{"formula": "Pd2SiGe", "sg": "No. 26", "xc": "GGA-PBE", "remark": "doubtful: it includes the strain energy of another functional's geometry", "E_mix (ref. PdSi and PdGe, both Pnma) [meV atom⁻¹]": 15.50}
{"formula": "Pd4Si3Ge", "sg": "No. 6", "xc": "AM05", "remark": "doubtful: it includes the strain energy of another functional's geometry", "E_mix (ref. PdSi and PdGe, both Pnma) [meV atom⁻¹]": 5.514}